Calculated properties

SnNa₂Cl₄F₂ (space group C2/m, no. 12) | r2SCAN+D3(BJ)-ATM (remark: doubtful: the cell and its end members may not have kept one structure) | energy of mixing from Na2SnF6 and Na2SnCl6 in the P-31m structure: 15.26 meV/atom